When Ru$_2$RhNiAl$_4$ (#65) is calculated with GGA-PBEsol, the cell volume per atom is 12.9 Å3/atom.

When the scandia(0001) surface (#167) (9.6 Å thick film) is calculated with rigid-ion Morse (force field), the surface energy σ is 3.05 J m-2.

We ran WC on the AuNiPdSn(11$\bar{2}$0) surface (#156) (6.0 Å thick film) (remark: doubtful) and found that its near-Fermi-level density of states (DOS, window half-width ≈ 0.2 eV) is 0.733 states/eV per atom.

We ran MACE-MPA-0 (machine-learned potential) on an isolated sheet of NbWTeS$_3$ and found that its mixing energy relative to isostructural NbWS$_4$ and NbWTe$_4$ sheets is 31.28 meV atom⁻¹.